* monoclinic HfO2 (space group P21/c), interstitial Ta, charge -2, spin 1/2, about C1 symmetry, nucleus: Ta with 5 O at 2.12 to 2.22 Å and 3 Hf at 2.56 to 2.84 Å, part of the defect and with the most spin: DD-PBE0 on HSE06 geometries (remark: this charge is never the stable one) net spin on the atom (in its Voronoi cell) 0.495 electrons
* low quartz (silica), Ga$_\text{Si}$–N$_\text{O}$ pair, charge 0, spin 1, about C1 symmetry, nucleus: Si with 3 O at 1.59 Å and 1 N at 1.77 Å, 1.77 Å from the atom with the most spin: PBEsol on HSE06 geometries net spin on the atom (in its Voronoi cell) 0.010 electrons
* cubic gallium arsenide, Vac$_\text{As}$–H$_\text{i}$ pair, charge -1, spin 1/2, about C1 symmetry, nucleus: Ga with 3 As at 2.49 to 2.67 Å, 1 Ga at 2.73 Å and 1 H at 2.77 Å, 3.62 Å from the atom with the most spin: DD-PBE0 on HSE06 geometries (remark: this charge is never the stable one) net spin on the atom (in its Voronoi cell) 0.043 electrons
* β-Si3N4 (space group P63/m), interstitial C, charge 0, spin 1, about Cs symmetry, nucleus: Si with 4 N at 1.72 to 1.74 Å, 3.3 Å from the atom with the most spin, mean of 2 alike: r2SCAN on HSE06 geometries net spin on the atom (in its Voronoi cell) 0.001 electrons